HfTa4C4As in P63/mmc | r2SCAN | modulus of elasticity in shear 176.8 GPa | tensile modulus 436 GPa
Pd2AgNa3Te4 in Cm | r2SCAN | modulus of elasticity in shear 10 GPa | tensile modulus 26 GPa